| crystal | space group | functional | result |
|---|---|---|---|
| CsK4Br5 | Immm | r²SCAN+rVV10 | density 3.05 g/cm³; energy above competing phases 24 meV/atom; cohesive energy 3.16 eV/atom |
| Ba1 Cu2 O2 | I4₁/amd, tetragonal | PBEsol | formation energy -1.37 eV per atom |